Computed values

According to DFT (r2SCAN), Hf-site Cu in monoclinic HfO₂ (No. 14) (defect charge -2, 1 unpaired spin, with off-site relaxation of Cu) has a displacement of Cu from the lattice site of 0.63 Å.